- Al4PAs2Sb (space group P3m1): DFT (PBEsol) isotropic aggregate VS 3.161 km s⁻¹, Debye temperature from elastic wave velocities 365.1 K
- monoclinic TiO (space group C2/m), -3% biaxial strain in the (001) plane, other dimensions held: PBEsol+U (remark: doubtful: the average over energy may be far from the value at the Fermi level itself, and can even change the other way) DOS within ~0.2 eV of EF 0.291 states/eV per atom
- ordered ZnS0.25Se0.75 (space group #160): PW91 calculated direct gap Eg,dir 1.296 eV
- Sn2GaTaO6 (space group #123): mBJ (remark: doubtful) CBM effective mass 0.54 m0